Simulation summary

Compound, Symmetry, Functional, Bulk modulus K [GPa]
Hg4Se3S, R3m, r²SCAN, 52
B2 Re1 Ta2, P4/mbm, r²SCAN, 321
Sb1 Sr2, I4/mmm, r2SCAN+rVV10, 31
Bi2 Sc3 Te1, C2/m, r2SCAN+rVV10, 67
CdSn2As2, R-3m, r2SCAN+rVV10, 59
Au8 Ca1 Pd4, I4/mmm, r²SCAN, 127
Mg2ScCr3S8, R-3m, r2SCAN+rVV10, 86
Ag5 Bi1 O4, P2₁/c, r²SCAN, 60
Bi1 In2 Pu1, P4/mmm, r²SCAN, 52
Ti3 Tl1, I4/mmm, r²SCAN, 107
As1 Ba1 Cu1, P6₃/mmc, r²SCAN, 57
La1 Pd1 Si2 Zn1, I4̄m2, r²SCAN, 113
O4 Sc1 Ti1 V1, P4₁, r2SCAN+U, 177
Al5 Cu1 S8, P4̄2m, r²SCAN, 53
Ca2V3O8, C2/m, r²SCAN, 129
Ca3Au2Bi2, Cmmm, PBEsol, 50